DFT results

ordered In0.75Ga0.25P [Amm2] ((001) biaxial strain, ε = +1.5%) was studied in r2SCAN, where its me* equals 0.09 mₑ.